Simulation summary

crystal	symmetry	system	theory	remark	result
Sn₂PbS₃	P3̄m1, no. 164	Ag on the Pb site (Ag_Pb), site fraction 1/4	PBEsol	-	unit cell dimension a 4.026 angstrom; c-axis length 10.05 angstrom; average bond length at the dopant site (6 nearest neighbors) 2.803 angstrom; ΔV/V (per-atom volumes) -2.889 %
β-AgMgSb	P4/nmm, no. 129	-	r2SCAN	-	unit cell dimension a 4.394 angstrom; c-axis length 6.898 angstrom; density ρ 6.333 g/cm^3; mean NN distance 2.892 angstrom; average distance from Sb to its 9 nearest neighbors 3.000 angstrom
trigonal LiKSO₄	-	Zn on the Li site (Zn_Li), site fraction 1/6	HSE06	-	unit cell dimension a 5.181 angstrom; c-axis length 8.815 angstrom; average bond length at the dopant site (4 nearest neighbors) 2.325 angstrom; ΔV/V (per-atom volumes) 1.984 %
Au3Cu	Pm-3m	Rh substituting for Cu, 1 in 8	r2SCAN	-	unit cell dimension a 4.016 angstrom; average bond length at the dopant site (12 nearest neighbors) 2.857 angstrom; ΔV/V (per-atom volumes) 0.342 %
CoMoVTi	P4mm, no. 99	Fe on the Co site (Fe_Co), site fraction 1/8	r2SCAN	doubtful	unit cell dimension a 3.048 angstrom; c-axis length 5.989 angstrom; average bond length at the dopant site (14 nearest neighbors) 2.786 angstrom; ΔV/V (per-atom volumes) 1.573 %
Ga₄ZnPt₃Y₂	C222, no. 21	-	r2SCAN	-	unit cell dimension a 5.844 angstrom; b 5.870 angstrom; c-axis length 10.69 angstrom
Ti₂HfN₃	P1̄, no. 2	-	r2SCAN	-	unit cell dimension a 3.077 angstrom; b 5.341 angstrom; c-axis length 8.105 angstrom
rhombohedral Bi₂Te₃	R3̄m, no. 166	Se on the Bi site (Se_Bi), site fraction 1/14	r²SCAN+rVV10	-	unit cell dimension a 4.391 angstrom; c-axis length 31.33 angstrom; average bond length at the dopant site (6 nearest neighbors) 3.316 angstrom; ΔV/V (per-atom volumes) -1.034 %